Computed values

Crystal & Space group & Case & Theory & Remark & Result \\
\hline
YHf$_2$N$_3$ (11$\bar{2}$0) surface & P$\bar{3}$m1, no. 164 & 8.1 Å film & PET-OMAD-S (machine-learned potential) & - & E$_{surf}$ 2.6 J m-2 \\
perovskite Ti$_3$AlC & - & point defect Ta$_\text{Ti}$, 1 in 24 & BEEF-vdW & - & substitution energy 0.7 eV \\
PdBiAs (001) surface & P2$_1$3, no. 198 & 9.5 Å film & PET-MAD-S 1.6 (machine-learned potential) & - & E$_{surf}$ 0.6 J m-2 \\
Sr$_3$Ga$_2$As$_4$ & C2/m, no. 12 & point defect Zn$_\text{Ga}$, 1 in 6 & hybrid DFT (HSE06) & - & DOS near E$_F$ (about ±0.4 eV) 0.176 states/eV per atom \\
Sn3Ge8Si & P3m1 & As substituting for Si, 1 in 4 & PBEsol+D3(BJ) & doubtful: it includes the strain energy of another functional's geometry & substitution energy 0.2 eV \\
Ba$_2$GaSe (001) surface & Cmcm, no. 63 & 6.8 Å film & DFT (r2SCAN) & - & DOS near E$_F$ (about ±0.2 eV) 0.515 states/eV per atom \\
Pd2AgCuIn & R3m & neutral Ag-on-In antisite, 35-atom cell & DFT (r2SCAN) & - & mean radial displacement of the defect's first coordination shell (positive outward) 0.004 Å; largest displacement of a host atom 0.166 Å \\
BaMg$_2$Si$_2$ & I4/mmm, no. 139 & point defect Y$_\text{Ba}$, 1 in 5 & PET-OMat-S (machine-learned potential) & - & substitution energy 0.5 eV \\
Mg$_2$HgZn$_2$Se$_5$ & I$\bar{4}$m2, no. 119 & - & hybrid DFT (HSE06) & - & calculated E$_g$ (direct) 1.856 eV \\
Sr$_3$Sc$_2$Cu$_2$O$_5$Se$_2$ & I4/mmm, no. 139 & point defect V$_\text{O}^{×}$ (4-fold site), 28-atom cell & TM & - & calculated highest occupied to lowest unoccupied eigenvalue gap 0.487 eV \\
Mo$_2$VSe$_5$Te & Cm, no. 8 & - & rev-vdW-DF2 & - & DOS near E$_F$ (about ±0.4 eV) 0.417 states/eV per atom; degree of spin polarisation around E$_F$ -7.11 %; largest atomic spin magnetic moment 0.415 Bohr magnetons \\
Hg2SSe & I-42d & neutral Hg interstitial, 32-atom cell, from the pure elements & vdW-DF2 & doubtful: it includes the strain energy of another functional's geometry & E$_{form}$ 2.3 eV \\